DFT results

[r²SCAN] K2OsF6 (space group P-3m1, No. 164): basal-plane hole effective mass = 40 m0
[r2SCAN+rVV10] C10H10Br2Cl4N2O2U (space group C2/m, No. 12): electron occupation of the 5f subshell per uranium atom = 2.7, VBM-referenced center of mass of the occupied U 5f partial DOS = -1.35 eV, electron occupation of the 2p subshell per carbon atom = 2.7, VBM-referenced center of mass of the occupied C 2p partial DOS = -4.83 eV, electron occupation of the 2p subshell per oxygen atom = 4.4, VBM-referenced center of mass of the occupied O 2p partial DOS = -2.23 eV
[r²SCAN] MgZr2Co2 (space group P4/mbm): mean Mg Bader volume = 7.2 Å3, mean Zr Bader volume = 16.2 Å3, mean Co Bader volume = 23.1 Å3
[r²SCAN] Hf2RuAu6 (space group C2/m, No. 12): volume per atom = 17.5 Å^3/atom